First-principles data

amorphous InGaZnO4 (a-InGaZnO4), In atom (with a share of the trapped electrons; neighbours O at 2.13, 2.21, 2.32 and 2.35 Å; nearest metal Zn at 2.89 Å; 3.44 Å from the defect) at an O vacancy holding one H (charge -1; as H on metal; the missing O was bonded to 1 In, 1 Ga and 2 Zn; nearest metals Ga at 1.7 Å, Zn at 2.0 Å, Zn at 2.4 Å, In at 3.1 Å and Ga at 3.2 Å) / r2SCAN (remark: a learned potential made the glass; it may ionize in a larger cell; metals trap two of the electrons, and in HSE06 such forms are almost never as stable as charge +1) / gain ΔN_s in sphere-integrated s-state occupation, referenced to the same atom in the defect-free system 0.16
amorphous oxide with a metal composition of In:Ga:Zn = 4:2:3, In atom (with a share of the trapped electrons; neighbours O at 2.04, 2.13, 2.21 and 2.25 Å; nearest metal In at 2.81 Å; 2.24 Å from the defect) at an O vacancy (charge 0; the missing O was bonded to 4 In; nearest metals In at 2.2 Å, In at 2.2 Å, In at 2.4 Å, In at 2.4 Å and In at 3.1 Å) / r2SCAN (remark: a learned potential made the glass) / gain ΔN_s in sphere-integrated s-state occupation, referenced to the same atom in the defect-free system 0.13
amorphous oxide with a metal composition of In:Ga:Zn = 1:1:2, In atom (with a share of the trapped electrons; neighbours O at 2.10, 2.21, 2.22 and 2.64 Å; nearest metal Zn at 2.60 Å; 1.75 Å from the defect) at an O vacancy holding one H (charge -1; as H on metal; the missing O was bonded to 2 Ga and 1 Zn; nearest metals In at 1.8 Å, Zn at 2.1 Å, Ga at 2.7 Å, In at 3.0 Å and Ga at 3.1 Å) / r2SCAN (remark: a learned potential made the glass; it may ionize in a larger cell; metals trap two of the electrons, and in HSE06 such forms are almost never as stable as charge +1) / gain ΔN_s in sphere-integrated s-state occupation, referenced to the same atom in the defect-free system 0.21
amorphous In-Ga-Zn oxide (In:Ga:Zn = 4:1:1), In atom (with a share of the trapped electrons; neighbours O at 2.11, 2.15, 2.17 and 2.31 Å; nearest metal In at 2.97 Å; 2.84 Å from the defect) at interstitial H (charge -1; as a hydroxyl; nearest metals In at 2.4 Å, Zn at 2.6 Å, In at 2.8 Å, In at 2.8 Å and In at 3.1 Å) / r2SCAN (remark: a learned potential made the glass; metals trap two of the electrons, and in HSE06 such forms are almost never as stable as charge +1; includes a lasting rearrangement of the glass) / gain ΔN_s in sphere-integrated s-state occupation, referenced to the same atom in the defect-free system 0.07
amorphous oxide of In and Zn in the atomic ratio 1:3, In atom (with a share of the trapped electrons; neighbours O at 2.17, 2.18, 2.18 and 2.28 Å; nearest metal Zn at 2.86 Å; 1.93 Å from the defect) at an O vacancy (charge 0; the missing O was bonded to 2 In and 2 Zn; nearest metals Zn at 1.6 Å, Zn at 1.8 Å, In at 1.9 Å, In at 2.8 Å and Zn at 2.9 Å) / r2SCAN (remark: a learned potential made the glass) / gain ΔN_s in sphere-integrated s-state occupation, referenced to the same atom in the defect-free system 0.07
amorphous oxide of In and Zn in the atomic ratio 2:1, In atom (with a share of the trapped electrons; neighbours O at 2.14, 2.23 and 2.45 Å; H at 1.97 Å; nearest metal In at 3.24 Å; 1.52 Å from the defect) at an O vacancy holding one H (charge -1; as H on metal; the missing O was bonded to 3 In; nearest metals In at 1.5 Å, In at 2.1 Å, In at 2.4 Å, Zn at 2.4 Å and In at 3.6 Å) / r2SCAN (remark: a learned potential made the glass; it may ionize in a larger cell; metals trap two of the electrons, and in HSE06 such forms are almost never as stable as charge +1; includes a lasting rearrangement of the glass) / gain ΔN_s in sphere-integrated s-state occupation, referenced to the same atom in the defect-free system 0.14
amorphous oxide with a metal composition of In:Ga:Zn = 3:1:2, In atom (with a share of the trapped electrons; neighbours O at 2.05, 2.08, 2.27, 2.33 and 2.59 Å; nearest metal In at 2.82 Å; 3.59 Å from the defect) at interstitial H (charge -1; as a hydroxyl; nearest metals Zn at 2.2 Å, In at 2.5 Å, In at 2.7 Å, Ga at 3.3 Å and Ga at 3.3 Å) / r2SCAN (remark: a learned potential made the glass; the structure isn't a minimum in HSE06; it may ionize in a larger cell; metals trap two of the electrons, and in HSE06 such forms are almost never as stable as charge +1; includes a lasting rearrangement of the glass) / gain ΔN_s in sphere-integrated s-state occupation, referenced to the same atom in the defect-free system 0.07
amorphous oxide of In and Zn in the atomic ratio 1:5, Zn atom (with a share of the trapped electrons; neighbours O at 2.04, 2.05 and 2.08 Å; nearest metal Zn at 2.70 Å; 1.51 Å from the defect) at an O vacancy (charge 0; the missing O was bonded to 4 Zn; nearest metals Zn at 1.5 Å, Zn at 1.8 Å, Zn at 2.0 Å, Zn at 2.4 Å and Zn at 3.2 Å) / r2SCAN (remark: a learned potential made the glass) / gain ΔN_s in sphere-integrated s-state occupation, referenced to the same atom in the defect-free system 0.06
amorphous oxide with a metal composition of In:Ga:Zn = 2:1:1, Ga atom (with a share of the trapped electrons; neighbours O at 1.88, 1.92 and 1.99 Å; nearest metal Zn at 2.55 Å; 1.58 Å from the defect) at an O vacancy holding one H (charge -1; as H on metal; the missing O was bonded to 1 Ga and 2 Zn; nearest metals Zn at 1.6 Å, Ga at 1.6 Å, Zn at 2.2 Å, Zn at 2.6 Å and In at 3.3 Å) / r2SCAN (remark: a learned potential made the glass; the structure isn't a minimum in HSE06; it may ionize in a larger cell; metals trap two of the electrons, and in HSE06 such forms are almost never as stable as charge +1) / gain ΔN_s in sphere-integrated s-state occupation, referenced to the same atom in the defect-free system 0.13
amorphous oxide of Ga and Zn in the atomic ratio 5:1, Ga atom (with a share of the trapped electrons; neighbours O at 1.89, 1.90, 1.95 and 2.10 Å; nearest metal Ga at 2.38 Å; 1.45 Å from the defect) at an O vacancy holding one H (charge -1; as H on metal; the missing O was bonded to 2 Ga and 2 Zn; nearest metals Ga at 1.4 Å, Ga at 1.7 Å, Ga at 2.1 Å, Ga at 3.0 Å and Ga at 3.6 Å) / r2SCAN (remark: a learned potential made the glass; metals trap two of the electrons, and in HSE06 such forms are almost never as stable as charge +1) / gain ΔN_s in sphere-integrated s-state occupation, referenced to the same atom in the defect-free system 0.09
amorphous In-Ga oxide (In:Ga = 3:1), In atom (with a share of the trapped electrons; neighbours O at 2.11, 2.12, 2.17 and 2.19 Å; nearest metal Ga at 2.91 Å; 2.16 Å from the defect) at an O vacancy (charge 0; the missing O was bonded to 2 In and 1 Ga; nearest metals Ga at 1.6 Å, In at 2.2 Å, In at 2.6 Å, Ga at 3.0 Å and In at 3.6 Å) / r2SCAN (remark: a learned potential made the glass) / gain ΔN_s in sphere-integrated s-state occupation, referenced to the same atom in the defect-free system 0.05
amorphous In-Zn oxide (In:Zn = 5:1), In atom (with a share of the trapped electrons; neighbours O at 2.13, 2.23 and 2.39 Å; nearest metal In at 2.99 Å; 3.69 Å from the defect) at interstitial H (charge -1; as a hydroxyl; nearest metals Zn at 2.1 Å, In at 2.5 Å, In at 2.5 Å, In at 2.6 Å and In at 3.2 Å) / r2SCAN (remark: a learned potential made the glass; it may ionize in a larger cell; metals trap two of the electrons, and in HSE06 such forms are almost never as stable as charge +1) / gain ΔN_s in sphere-integrated s-state occupation, referenced to the same atom in the defect-free system 0.26
amorphous oxide with a metal composition of In:Ga:Zn = 1:3:6, Ga atom (with a share of the trapped electrons; neighbours O at 1.97, 1.97 and 1.98 Å; H at 1.88 Å; nearest metal Zn at 2.37 Å; 1.82 Å from the defect) at an O vacancy holding one H (charge -1; as H on metal; the missing O was bonded to 2 Ga and 1 Zn; nearest metals Ga at 1.8 Å, Zn at 2.0 Å, Ga at 2.4 Å, Zn at 2.5 Å and Zn at 3.1 Å) / r2SCAN (remark: a learned potential made the glass; it may ionize in a larger cell; metals trap two of the electrons, and in HSE06 such forms are almost never as stable as charge +1) / gain ΔN_s in sphere-integrated s-state occupation, referenced to the same atom in the defect-free system 0.10
amorphous oxide with a metal composition of In:Ga:Zn = 2:1:3, Zn atom (with a share of the trapped electrons; neighbours O at 1.94, 2.03 and 2.05 Å; nearest metal In at 2.80 Å; 1.71 Å from the defect) at an O vacancy (charge 0; the missing O was bonded to 1 In, 1 Ga and 2 Zn; nearest metals Zn at 1.7 Å, In at 1.7 Å, Ga at 2.0 Å, Zn at 2.4 Å and Zn at 3.5 Å) / r2SCAN (remark: a learned potential made the glass; it may ionize in a larger cell; includes a lasting rearrangement of the glass) / gain ΔN_s in sphere-integrated s-state occupation, referenced to the same atom in the defect-free system 0.05
amorphous oxide with a metal composition of In:Ga:Zn = 5:1:3, In atom (with a share of the trapped electrons; neighbours O at 2.21, 2.21, 2.22, 2.22 and 2.27 Å; nearest metal In at 2.84 Å; 2.5 Å from the defect) at an O vacancy holding one H (charge -1; as H on metal; the missing O was bonded to 3 In and 1 Zn; nearest metals In at 1.9 Å, Zn at 2.3 Å, In at 2.3 Å, In at 2.5 Å and In at 3.7 Å) / r2SCAN (remark: a learned potential made the glass; it may ionize in a larger cell; metals trap two of the electrons, and in HSE06 such forms are almost never as stable as charge +1) / gain ΔN_s in sphere-integrated s-state occupation, referenced to the same atom in the defect-free system 0.08
amorphous oxide with a metal composition of In:Ga:Zn = 3:2:1, Ga atom (with a share of the trapped electrons; neighbours O at 1.87, 1.91 and 1.93 Å; nearest metal In at 2.68 Å; 1.56 Å from the defect) at an O vacancy holding one H (charge -1; as H on metal; the missing O was bonded to 3 In and 1 Ga; nearest metals Ga at 1.6 Å, In at 1.7 Å, In at 2.3 Å, In at 2.5 Å and Ga at 3.7 Å) / r2SCAN (remark: a learned potential made the glass; it may ionize in a larger cell; metals trap two of the electrons, and in HSE06 such forms are almost never as stable as charge +1) / gain ΔN_s in sphere-integrated s-state occupation, referenced to the same atom in the defect-free system 0.11
amorphous oxide of Ga and Zn in the atomic ratio 1:1, Ga atom (with a share of the trapped electrons; neighbours O at 1.83, 1.87 and 1.96 Å; nearest metal Ga at 2.48 Å; 2.41 Å from the defect) at an O vacancy holding one H (charge -1; as H on metal; the missing O was bonded to 2 Ga and 1 Zn; nearest metals Ga at 1.9 Å, Zn at 1.9 Å, Ga at 2.4 Å, Zn at 3.2 Å and Ga at 3.3 Å) / r2SCAN (remark: a learned potential made the glass; metals trap two of the electrons, and in HSE06 such forms are almost never as stable as charge +1) / gain ΔN_s in sphere-integrated s-state occupation, referenced to the same atom in the defect-free system 0.07
amorphous oxide with a metal composition of In:Ga:Zn = 1:2:1, Ga atom (with a share of the trapped electrons; neighbours O at 1.89, 1.94 and 1.95 Å; nearest metal In at 2.81 Å; 1.81 Å from the defect) at an O vacancy holding one H (charge -1; as H on metal; the missing O was bonded to 1 In, 2 Ga and 1 Zn; nearest metals Ga at 1.8 Å, In at 2.0 Å, In at 2.2 Å, Zn at 2.5 Å and In at 3.2 Å) / r2SCAN (remark: a learned potential made the glass; the structure isn't a minimum in HSE06; metals trap two of the electrons, and in HSE06 such forms are almost never as stable as charge +1) / gain ΔN_s in sphere-integrated s-state occupation, referenced to the same atom in the defect-free system 0.13
amorphous oxide with a metal composition of In:Ga:Zn = 1:4:1, Ga atom (with a share of the trapped electrons; neighbours O at 1.84, 1.86 and 1.92 Å; nearest metal In at 2.59 Å; 2.91 Å from the defect) at an O vacancy holding one H (charge -1; as H on metal; the missing O was bonded to 3 Ga; nearest metals Ga at 1.8 Å, Ga at 2.0 Å, Ga at 2.3 Å, In at 2.8 Å and Ga at 2.9 Å) / r2SCAN (remark: a learned potential made the glass; metals trap two of the electrons, and in HSE06 such forms are almost never as stable as charge +1; includes a lasting rearrangement of the glass) / gain ΔN_s in sphere-integrated s-state occupation, referenced to the same atom in the defect-free system 0.10
amorphous Ga-Zn oxide (Ga:Zn = 1:5), Zn atom (with a share of the trapped electrons; neighbours O at 1.88, 1.99 and 2.09 Å; nearest metal Zn at 2.49 Å; 1.83 Å from the defect) at an O vacancy (charge 0; the missing O was bonded to 1 Ga and 3 Zn; nearest metals Zn at 1.3 Å, Zn at 1.6 Å, Zn at 1.8 Å, Ga at 2.3 Å and Zn at 3.3 Å) / r2SCAN (remark: a learned potential made the glass) / gain ΔN_s in sphere-integrated s-state occupation, referenced to the same atom in the defect-free system 0.07
amorphous oxide with a metal composition of In:Ga:Zn = 5:1:6, In atom (with a share of the trapped electrons; neighbours O at 2.18, 2.22, 2.24 and 2.34 Å; nearest metal Zn at 2.73 Å; 2.71 Å from the defect) at interstitial H (charge -1; as a hydroxyl; nearest metals Zn at 2.3 Å, Zn at 2.4 Å, In at 2.7 Å, In at 2.7 Å and In at 3.1 Å) / r2SCAN (remark: a learned potential made the glass; metals trap two of the electrons, and in HSE06 such forms are almost never as stable as charge +1; includes a lasting rearrangement of the glass) / gain ΔN_s in sphere-integrated s-state occupation, referenced to the same atom in the defect-free system 0.13
amorphous oxide with a metal composition of In:Ga:Zn = 10:1:1, In atom (with a share of the trapped electrons; neighbours O at 2.07, 2.13 and 2.13 Å; H at 2.34 Å; nearest metal In at 2.97 Å; 1.66 Å from the defect) at an O vacancy holding one H (charge -1; as H on metal; the missing O was bonded to 3 In and 1 Zn; nearest metals In at 1.7 Å, In at 2.0 Å, In at 2.3 Å, In at 3.5 Å and In at 3.9 Å) / r2SCAN (remark: a learned potential made the glass; it may ionize in a larger cell; metals trap two of the electrons, and in HSE06 such forms are almost never as stable as charge +1) / gain ΔN_s in sphere-integrated s-state occupation, referenced to the same atom in the defect-free system 0.06
amorphous In2O3, In atom (with a share of the trapped electrons; neighbours O at 2.07, 2.12, 2.17 and 2.50 Å; nearest metal In at 2.89 Å; 1.9 Å from the defect) at an O vacancy holding one H (charge -1; as H on metal; the missing O was bonded to 3 In; nearest metals In at 1.4 Å, In at 1.9 Å, In at 2.3 Å, In at 3.1 Å and In at 3.8 Å) / r2SCAN (remark: a learned potential made the glass; metals trap two of the electrons, and in HSE06 such forms are almost never as stable as charge +1) / gain ΔN_s in sphere-integrated s-state occupation, referenced to the same atom in the defect-free system 0.09
amorphous In-Zn oxide (In:Zn = 1:2), In atom (with a share of the trapped electrons; neighbours O at 2.07, 2.18 and 2.22 Å; nearest metal In at 2.84 Å; 1.69 Å from the defect) at an O vacancy (charge 0; the missing O was bonded to 4 In; nearest metals In at 1.7 Å, In at 1.8 Å, In at 2.5 Å, Zn at 2.9 Å and In at 2.9 Å) / r2SCAN (remark: a learned potential made the glass; includes a lasting rearrangement of the glass) / gain ΔN_s in sphere-integrated s-state occupation, referenced to the same atom in the defect-free system 0.14
amorphous oxide with a metal composition of In:Ga:Zn = 1:3:2, Ga atom (with a share of the trapped electrons; neighbours O at 1.88, 1.90 and 2.03 Å; nearest metal Zn at 2.47 Å; 1.57 Å from the defect) at an O vacancy holding one H (charge -1; as H on metal; the missing O was bonded to 1 Ga and 3 Zn; nearest metals Ga at 1.6 Å, Zn at 1.6 Å, Ga at 2.0 Å, Ga at 3.2 Å and Ga at 3.3 Å) / r2SCAN (remark: a learned potential made the glass; it may ionize in a larger cell; metals trap two of the electrons, and in HSE06 such forms are almost never as stable as charge +1) / gain ΔN_s in sphere-integrated s-state occupation, referenced to the same atom in the defect-free system 0.15
amorphous In-Ga oxide (In:Ga = 1:1), In atom (with a share of the trapped electrons; neighbours O at 2.20, 2.21, 2.24, 2.40 and 2.54 Å; nearest metal Ga at 2.70 Å; 1.65 Å from the defect) at an O vacancy (charge 0; the missing O was bonded to 1 In and 2 Ga; nearest metals Ga at 1.6 Å, In at 1.6 Å, Ga at 2.7 Å, Ga at 3.0 Å and In at 3.2 Å) / r2SCAN (remark: a learned potential made the glass) / gain ΔN_s in sphere-integrated s-state occupation, referenced to the same atom in the defect-free system 0.12
amorphous oxide with a metal composition of In:Ga:Zn = 2:1:2, Ga atom (with a share of the trapped electrons; neighbours O at 1.86, 1.90 and 1.92 Å; nearest metal In at 2.59 Å; 2.45 Å from the defect) at interstitial H (charge -1; as a hydroxyl; nearest metals Zn at 2.3 Å, Ga at 2.5 Å, Ga at 2.5 Å, Zn at 2.6 Å and Zn at 2.8 Å) / r2SCAN (remark: a learned potential made the glass; metals trap two of the electrons, and in HSE06 such forms are almost never as stable as charge +1) / gain ΔN_s in sphere-integrated s-state occupation, referenced to the same atom in the defect-free system 0.10
amorphous Ga2O3, Ga atom (with a share of the trapped electrons; neighbours O at 1.90, 1.92 and 1.95 Å; nearest metal Ga at 2.51 Å; 1.22 Å from the defect) at an O vacancy (charge 0; the missing O was bonded to 3 Ga; nearest metals Ga at 1.2 Å, Ga at 1.9 Å, Ga at 2.5 Å, Ga at 3.3 Å and Ga at 3.4 Å) / r2SCAN (remark: a learned potential made the glass; includes a lasting rearrangement of the glass) / gain ΔN_s in sphere-integrated s-state occupation, referenced to the same atom in the defect-free system 0.11